Calculated properties

r2SCAN with HSE06 band edges predicts that a Cu interstitial defect in ferroelectric orthorhombic HfO2 (remark: further charges may be stable) has an ε(+3/+2) − Ev of 0.75 eV. r2SCAN with HSE06 band edges predicts that Nd at the Ba position in cubic Ba4Sb6O19 [#197] (at the chemical potential limit most favorable to the defect) (remark: further charges may be stable) has a defect formation energy at the valence band maximum (q = +1) of -0.83 eV and a defect formation energy at the valence band maximum (q = 0) of 1.89 eV.